Calculated properties

r2SCAN meta-GGA run on orthorhombic Sn8Co2Sr (110) surface in Cccm, outermost layer a half layer of Sn, subsurface Sr finished: γ_surf = 0.5 J/m2